DFT results

fluorinated (111)-oriented slab of bixbyite Y2O3 with 3.1 × 10¹⁴ fluorine atoms per cm², reaction Y* + 3 F* + pyridine(g) → Y vacancy + YF3(py)(g) (py = pyridine) at a top Y atom (originally bonded to 3 O and 3 F), surface area of 1.94 nm² per cell; ωB97M-V//r²SCAN+rVV10 (remark: not checked against measurements); overall ΔE per removed atom 7.55 eV